YAgSe2 (space group P3m1) by PET-OMAD-S+D3(BJ) (machine-learned potential) -> K0 66 GPa
AlIn3P4 (space group P-43m) by SevenNet-0 (machine-learned potential) -> K0 61 GPa
Pt (space group Fm-3m) by PBE -> K0 250 GPa; vs experiment: bulk modulus 282.7 GPa (fcc, 300 K)
SSe3Sr4 (space group Pm-3m, cubic) by r²SCAN+D3(BJ) -> K0 49 GPa
B2 HgLi by PBE -> K0 32 GPa
Cd3HgSe4 (space group P-43m, cubic) by WC -> K0 54 GPa
L10 NiPd by PET-OMat-S (machine-learned potential) -> K0 175 GPa
AlAs2In2P (space group Imm2, orthorhombic) by MACE-MPA-0 (machine-learned potential) -> K0 67 GPa
BaO6SrTiZr (space group F-43m, cubic) by rigid-ion Morse (force field) -> K0 171 GPa
AlAs5Ga2In2 (space group R3m, rhombohedral) by PBE -> K0 56 GPa
O3Y2 (space group R-3c, rhombohedral) by PBE -> K0 138 GPa; vs experiment: O3Y2 (Ia-3): bulk modulus 145 GPa
L10 AuPd (space group P4/mmm, tetragonal) by PBEsol -> K0 190 GPa
LaSc (space group P4/mmm, tetragonal) by MACE-MPA-0 (machine-learned potential) -> K0 35 GPa
InGaS3 (space group R3c) by PBE -> K0 75 GPa
BaCuZnAs2 (space group I-4m2) by PET-OMat-S (machine-learned potential) -> K0 50 GPa
Ge2Si5Sn (space group Pm, monoclinic) by MACE-MPA-0 (machine-learned potential) -> K0 75 GPa
Co2LiNaO4 (space group C2/m, monoclinic) by PET-OMat-S (machine-learned potential) -> K0 137 GPa
Ag3Cu5 (space group I4/mmm, tetragonal) by PBEsol -> K0 144 GPa
Ge2PbSi (space group I-42d, tetragonal) by PET-OMAD-S (machine-learned potential) -> K0 55 GPa
Al2O5Sn (space group Cmcm, orthorhombic) by SevenNet-0 (machine-learned potential) -> K0 159 GPa
Hg4S4Se3TeZn4 (space group P3m1, trigonal) by MACE-MPA-0 (machine-learned potential) -> K0 50 GPa
HfZrN2 (space group P-6m2) by PBEsol -> K0 274 GPa
Ge2Si3Sn (space group Cm, monoclinic) by GFN1-xTB (tight binding) -> K0 75 GPa
In2PSb (space group R3m) by PBEsol -> K0 51 GPa
AlAs2Ga3PSb (space group Cm, monoclinic) by MACE-MPA-0 (machine-learned potential) -> K0 63 GPa
simple cubic Se (space group Pm-3m, cubic) by LDA -> K0 87 GPa; vs experiment: Se (phase not stated): bulk modulus 9.1 GPa (298 K, isothermal)
CuPt-ordered GaInP2 (space group R3m, rhombohedral) by PBE -> K0 66 GPa
wurtzite AlN (space group P63mc) by MACE-MPA-0 (machine-learned potential) -> K0 176 GPa; vs experiment: bulk modulus 202 GPa (wurtzite)
zinc-blende GaSb (space group F-43m) by PET-OMat-S (machine-learned potential) -> K0 46 GPa; vs experiment: bulk modulus 56.5 GPa
C3Si12Sn (space group P3m1, trigonal) by MACE-MPA-0 (machine-learned potential) -> K0 85 GPa
BiGeSbTe4 (space group R3m, rhombohedral) by optB88-vdW -> K0 31 GPa
Al6AsP2Sb3 (space group P31m) by r2SCAN -> K0 67 GPa